Simulation summary

Within rev-vdW-DF2, the CCH2CH2CHCHCHCH2CH ring adsorbed on Ir(100) is found to have a shortest C–Ir bond length between adsorbate and surface of 1.91 Å and a r_max(C–C), adsorbate-internal bonds of 1.55 Å.